Computed values

According to DFT (r2SCAN), RbBaTiTaO<sub>6</sub> in P3m1 has a V/N of 13.8 Å3/atom.
According to DFT (PBEsol), Sc<sub>8</sub>N<sub>7</sub> in Fm-3m has a V/N of 11.9 Å3/atom.
At the DFT (r2SCAN) level, SrIr<sub>2</sub>O<sub>4</sub> in P2<sub>1</sub>/m shows a V/N of 13.9 Å3/atom.
According to DFT (r2SCAN), Co<sub>4</sub>NiBe<sub>3</sub>GeSi in R3m has a V/N of 9.6 Å3/atom.